Simulation summary

1. SiSn (space group I213), (001) surface plane, 10.7 Å thick hydrogen-passivated film: DFT-LDA work function 4.16 eV
2. Ag2Cu7 (space group R-3), (11-20) surface plane, 9.1 Å thick: DFT-LDA (remark: doubtful: it includes the strain energy of another functional's geometry) surface energy 1.63 J/m2
3. AgCuS6 (space group C2/m): r2SCAN+D4 formation energy -0.10 eV/atom
4. LaYOs4 (space group F-43m), neutral V_La center, relative to the pure elements, supercell of 48 atoms: DFT (PBEsol) formation energy 3.61 eV
5. Mg3Y3Zn2Al, (10-10) film, about 13 Å thick (on the ordered crystal's own axes): HSE06 hybrid DFT density of states within about 0.2 eV of the Fermi level 0.641 states/eV per atom
6. LaTi2Zn9 (space group C2/m), neutral V_Zn center (6-fold site), relative to the pure elements, supercell of 36 atoms: DFT (PBEsol) formation energy 1.37 eV
7. La2Ir4CuSi3 (space group P-4m2), neutral Si vacancy (5-fold site), 30-atom cell: HSE06 hybrid DFT density of states within about 0.4 eV of the Fermi level 0.352 states/eV per atom
8. TiMo3Se4Te4 (space group P3m1): r2SCAN+rVV10 lattice constant a 3.469 Å, lattice constant c 26.98 Å
9. MoCo3 (space group Pmmn), (001) surface plane, 8.8 Å thick: r2SCAN meta-GGA (remark: doubtful) work function 4.28 eV
10. Sn2As2Te5 (space group P-3m1): DFT-LDA formation energy -0.12 eV/atom
11. TiNb2WC2 (space group Pm), N_C center (next to 5 Nb and 1 Ti), on 1 of 8 sublattice sites: HSE06 hybrid DFT density of states within about 0.4 eV of the Fermi level 0.292 states/eV per atom
12. Sr5Ga2Sb (space group Fmmm), neutral Sb_Ga center, relative to the pure elements, supercell of 32 atoms: r2SCAN meta-GGA formation energy -2.06 eV
13. MgNi2Sb (space group Fm-3m), Pb_Sb center, on 1 of 8 sublattice sites: DFT-LDA (remark: doubtful: it includes the strain energy of another functional's geometry) substitution energy 0.58 eV
14. CrPd4 (space group I4/m), (001) surface plane, 7.7 Å thick: HSE06 hybrid DFT (remark: not the ground state; doubtful: it includes the strain energy of another functional's geometry) surface energy 1.40 J/m2
15. CaCu2O3 (space group Pmmn), Ta_Ca center, on 1 of 8 sublattice sites: vdW-DF2 (remark: doubtful: it includes the strain energy of another functional's geometry) substitution energy -1.33 eV
16. LaCdIn2Al4 (space group P4/mmm): PET-OMAD-S (machine-learned potential) volume 22.9 Å³/atom